PBEsol ΔSCF on r2SCAN+rVV10 geometries run on clean m-ZrO₂(1̄11), surface Zr atom (bonded to 6 O, and to C of the adsorbate; 0.8 Å below the adsorbate-free surface's top heavy atom) beside intact adsorbed AlEt3, θ = 0.75 nm⁻² (remark: its lab check passed, but had no case like this; its calibration, in a metal, may not carry over; less sure for a transition metal in a compound) finished: core-level Zr 3d5/2 binding energy (from the vacuum level of the adsorbate-free surface, calibrated to one measured line) = 186.39 eV